Calculated properties

gaseous W(CO)5(NCMe) (name: (acetonitrile)pentacarbonyltungsten) was studied in ωB97M-V//ωB97X-D3(BJ) (remark: not checked against measurements; far from the other functionals), where its VIE equals 7.12 eV and its adiabatic ionisation energy equals 6.94 eV.
A Zn atom (neighbours O at 1.93, 1.94 and 1.99 Å; H at 1.72 Å; nearest metal Zn at 2.88 Å; 1.72 Å from the defect) at an O vacancy holding two H (charge 0; as two H on metals; the missing O was bonded to 2 In and 2 Zn; nearest metals Zn at 2.1 Å, In at 2.2 Å, Zn at 2.6 Å, In at 3.2 Å and Ga at 3.4 Å) in InGaZnO4 in a low-density amorphous state at 5.24 g/cm³ was studied in r²SCAN ΔSCF (remark: not checked against measurements; a learned potential made the glass; includes a lasting rearrangement of the glass), where its E_B(Zn 2p) − ⟨E_B(Zn 2p, defect-free film)⟩ equals -0.12 eV.
gaseous MoCp2(OMe) (name: bis(cyclopentadienyl)(methoxo)molybdenum) was studied in ωB97X-D3(BJ), where its zero-point vibrational energy equals 5.791 eV.
Within DFT-r2SCAN, Be-substituted m-phase Hf0.5Zr0.5O2 (P21/c) with a Be cation fraction of 3.12% and a compensating O-vacancy fraction of 1.56% (zero stress, one Zr16Hf15BeO63 special quasirandom structure (SQS)) (remark: not checked against measurements) is found to have a shortest pseudocubic lattice parameter of 5.126 Å, an intermediate edge length of the pseudocubic cell of 5.197 Å and a pseudocubic long-axis length of 5.316 Å.